DFT results

crystal; symmetry; system; method; remark; result
ZnTiF6; R-3; -; TASK; -; computed energy band gap 5.0 eV
YLaRu2Sn2; P4mm; on the lattice of CaLaRu2Sn2; HSE06; -; near-Fermi-level density of states (DOS, window half-width ≈ 0.2 eV) 0.514 states/eV per atom
Hf1 Se1; P4/nmm; -; BEEF-vdW; -; near-Fermi-level density of states (DOS, window half-width ≈ 0.4 eV) 0.558 states/eV per atom
FeCoSi2; P4/mmm; -; SCAN; -; "near-Fermi-level density of states (DOS, window half-width ≈ 0.2 eV) 0.362 states/eV per atom; average v_F 3.848 10⁵ m/s; spin polarisation near the Fermi level 69.12 %; maximum local spin moment 0.650 μB"
LiCuInAlSe4; I-4; -; vdW-DF3-opt2; -; conduction-band effective mass 0.14 m₀
Cl3 K1 Rb2; P-3m1; -; HSE06; -; formation energy from the elements -2.1 eV/atom
C1 Mo1 N1 Ta1; Pmm2; -; r2SCAN+SOC; doubtful; bulk resistivity × MFP, directional mean 57.04 10⁻¹⁶ Ω m²
Al1 Pd2 Pt1; Fmmm; -; HSE06; -; near-Fermi-level density of states (DOS, window half-width ≈ 0.4 eV) 0.396 states/eV per atom